HfLi2PbSe4 (Pmm2, orthorhombic), at 3 GPa by DFT-LDA -> V/N 21 Å3/atom
GaAl4P4As (R3m) by DFT (r2SCAN) -> average electron effective mass 0.33 m0